r2SCAN predicts that ordered Ga0.875Al0.125P (No. 160) has a formation energy of -0.55 eV/atom.
r2SCAN predicts that CdMg5S2Se2Te2 (No. 1) has a formation energy of -1.26 eV/atom.
PBEsol gives ordered HgS0.25Te0.75 (No. 12) a formation energy of -0.05 eV/atom.
r2SCAN+D3(BJ)-ATM gives tilasite (MgCaAsO4F) (remark: doubtful: it includes the strain energy of another functional's geometry) a formation energy of -2.77 eV/atom.
LDA predicts that Ba5Se4Te (Immm) (remark: doubtful: it includes the strain energy of another functional's geometry) has a formation energy of -2.02 eV/atom.
HSE06 gives PtMo3GeSi3 (No. 99) a formation energy of -0.12 eV/atom.
r2SCAN predicts that IrCuAl2 (P4/mmm) (remark: doubtful: it includes the strain energy of another functional's geometry) has a formation energy of -0.65 eV/atom.
HSE06 predicts that ordered Ga0.5Al0.5As (No. 11) (remark: doubtful: it includes the strain energy of another functional's geometry) has a formation energy of -0.34 eV/atom.
r2SCAN+SOC predicts that SrCu5 (F-43m) has a formation energy of 0.09 eV/atom.
HSE06 predicts that stannite SnCu2MgS4 has a formation energy of -0.74 eV/atom.
r2SCAN gives ordered ZnSe0.125Te0.875 (No. 156) a formation energy of -0.58 eV/atom.
r2SCAN gives Au3Ni (No. 194) a formation energy of 0.11 eV/atom.
HSE06 predicts that GaMnInF6 (No. 149) has a formation energy of -2.59 eV/atom.
BEEF-vdW predicts that ZnBa2O3 (No. 71) has a formation energy of -2.23 eV/atom.
PET-OMat-S (machine-learned potential) gives Co7Ir (No. 225) a formation energy of 0.03 eV/atom.
Measurements on CdSiAs2 (I-42d) find a formation enthalpy of -74.5 kJ/mol, or -0.193 eV/atom. PET-OMat-S+D3(BJ) (machine-learned potential) gives chalcopyrite CdSiAs2 a formation energy of -0.06 eV/atom.
LDA gives Cu10PtCo (No. 12) (remark: doubtful: it includes the strain energy of another functional's geometry) a formation energy of 0.06 eV/atom.
rMS-RPBEl gives CuAg2SbSe4 (No. 121) (remark: doubtful: it includes the strain energy of another functional's geometry) a formation energy of -0.04 eV/atom.
PET-OMat-S (machine-learned potential) gives Ag2InGaS4 (I-42m) a formation energy of -0.47 eV/atom.
PBEsol predicts that PbSi4O9 (C2) has a formation energy of -2.58 eV/atom.
rev-vdW-DF2 predicts that Al4Co4TiTa (No. 65) (remark: doubtful: it includes the strain energy of another functional's geometry) has a formation energy of -0.30 eV/atom.
Experiment gives Al2SiO5 (phase not stated) a formation enthalpy of -2590.3 kJ/mol (298 K). r2SCAN+D3(BJ) gives Al2SiO5 (No. 63) a formation energy of -3.14 eV/atom.
PBEsol predicts that Ca2SrAs2P (No. 38) has a formation energy of -1.09 eV/atom.
r2SCAN predicts that TaTlBa2O6 (No. 225) has a formation energy of -2.67 eV/atom.